Calculations on trigonal Be$_{3}$Cd$_{3}$SeTe$_{5}$ (space group P3m1, no. 156) with LDA yield a m$_{h}$* (harmonic average over directions) of 0.292 m0.